{"formula": "Si", "sg": "P63/mmc", "case": "shear displacement of 1/3[-12-10] across the (10-10) slip plane, slip between the closely spaced atomic planes, d = 1.11 Å", "xc": "DFT-r2SCAN", "remark": "not checked against measurements", "unstable SFE with both in-plane and out-of-plane relaxation [mJ/m²]": 2043, "normalised shear displacement at the peak of the γ-line, relaxed laterally and along the normal": 0.5}
{"formula": "ZnTe", "sg": "F-43m", "case": "slip by 1/2[1-10] on (111), in the shuffle set, with 10×10²⁰ free holes per cm³", "xc": "DFT-r2SCAN", "remark": "not checked against measurements", "unstable SFE with both in-plane and out-of-plane relaxation [mJ/m²]": 652, "normalised shear displacement at the peak of the γ-line, relaxed laterally and along the normal": 0.5}
{"formula": "GaN", "sg": "P63mc", "case": "shear displacement of 1/3[-12-10] across the (10-10) slip plane, slip between the closely spaced atomic planes, d = 0.92 Å", "xc": "PBEsol on r2SCAN geometries", "remark": "not checked against measurements", "unstable stacking-fault energy, relaxed only along the normal [mJ/m²]": 2998}
{"formula": "SiC", "sg": "F-43m", "case": "shear displacement of 1/2[1-10] across the (111) slip plane, on the shuffle plane, electron density ne = 2×10²⁰ /cm³ (free carriers)", "xc": "DFT-r2SCAN", "remark": "not checked against measurements", "unstable stacking-fault energy, relaxed only along the normal [mJ/m²]": 4147, "position of the unstable stacking fault as a fraction of the slip vector (normal relaxation only)": 0.5, "ideal shear strength (atoms relaxed only normal to the slip plane) [GPa]": 43.49}
{"formula": "GaP", "sg": "F-43m", "case": "shear displacement of 1/6[11-2] across the (111) slip plane, slip between the closely spaced atomic planes (glide set)", "xc": "PBEsol on r2SCAN geometries", "remark": "not checked against measurements", "unstable stacking-fault energy, relaxed only along the normal [mJ/m²]": 1412, "GSFE at full slip (normal relaxation only) [mJ/m²]": 37.8}
{"formula": "TaC", "sg": "Fm-3m", "case": "slip by 1/2[1-10] on (110), under 2% compressive biaxial strain in the plane", "xc": "PBEsol on r2SCAN geometries", "remark": "not checked against measurements", "unstable stacking-fault energy, relaxed only along the normal [mJ/m²]": 1814}
{"formula": "CoSi2", "sg": "Fm-3m", "case": "shear displacement of 1/2[1-10] across the (111) slip plane, interplanar spacing 1.53 Å at the slip plane", "xc": "RPBE on r2SCAN geometries", "remark": "not checked against measurements", "unstable SFE with both in-plane and out-of-plane relaxation [mJ/m²]": 1318}
{"formula": "GaAs", "sg": "P63mc", "case": "shear displacement of 1/3[-12-10] across the (10-10) slip plane, slip between the closely spaced atomic planes, d = 1.15 Å", "xc": "DFT-r2SCAN", "remark": "not checked against measurements", "unstable SFE with both in-plane and out-of-plane relaxation [mJ/m²]": 1615, "normalised shear displacement at the peak of the γ-line, relaxed laterally and along the normal": 0.5}
{"formula": "Re", "sg": "P63/mmc", "case": "shear displacement of 1/3[-12-10] across the (10-10) slip plane, stretched by 3% perpendicular to the plane, with the work term for that constant stress included", "xc": "DFT-r2SCAN", "remark": "not checked against measurements", "unstable stacking-fault energy, relaxed only along the normal [mJ/m²]": 637, "position of the unstable stacking fault as a fraction of the slip vector (normal relaxation only)": 0.3, "ideal shear strength (atoms relaxed only normal to the slip plane) [GPa]": 12.97}
{"formula": "BN", "sg": "F-43m", "case": "slip by 1/2[1-10] on (110)", "xc": "HSE06 on r2SCAN geometries", "remark": "not checked against measurements; the true top may lie between two points", "unstable SFE with both in-plane and out-of-plane relaxation [mJ/m²]": 6006}
{"formula": "Ge", "sg": "Fd-3m", "case": "shear displacement of 1/2[110] across the (001) slip plane, interplanar spacing 1.42 Å at the slip plane", "xc": "HSE06 on r2SCAN geometries", "remark": "not checked against measurements; the cell has little or no gap", "unstable stacking-fault energy, relaxed only along the normal [mJ/m²]": 2178}
{"formula": "ZnSe", "sg": "F-43m", "case": "shear displacement of 1/2[1-10] across the (111) slip plane, on the shuffle plane, electron density ne = 2×10²⁰ /cm³ (free carriers)", "xc": "HSE06 on r2SCAN geometries", "remark": "not checked against measurements", "unstable stacking-fault energy, relaxed only along the normal [mJ/m²]": 822}
{"formula": "BeTe", "sg": "F-43m", "case": "slip by 1/2[1-10] on (111), in the shuffle set", "xc": "DFT-r2SCAN", "remark": "not checked against measurements", "unstable SFE with both in-plane and out-of-plane relaxation [mJ/m²]": 1078, "normalised shear displacement at the peak of the γ-line, relaxed laterally and along the normal": 0.5}
{"formula": "InP", "sg": "P63mc", "case": "shear displacement by [0001] across the (10-10) plane, interplanar spacing 2.41 Å at the slip plane", "xc": "HSE06 on r2SCAN geometries", "remark": "not checked against measurements; the cell has little or no gap; the true top may lie between two points", "unstable stacking-fault energy, relaxed only along the normal [mJ/m²]": 1577}
{"formula": "ZnS", "sg": "F-43m", "case": "shear displacement of 1/2[1-10] across the (111) slip plane, shuffle-set slip, in-plane biaxial strain of +2% (positive = tensile)", "xc": "DFT-r2SCAN", "remark": "not checked against measurements", "unstable stacking-fault energy, relaxed only along the normal [mJ/m²]": 1021, "position of the unstable stacking fault as a fraction of the slip vector (normal relaxation only)": 0.5, "ideal shear strength (atoms relaxed only normal to the slip plane) [GPa]": 8.83}
{"formula": "PtAl2", "sg": "Fm-3m", "case": "shear displacement by [100] across the (001) plane, interplanar spacing 1.48 Å at the slip plane", "xc": "PBEsol on r2SCAN geometries", "remark": "not checked against measurements", "unstable stacking-fault energy, relaxed only along the normal [mJ/m²]": 1262}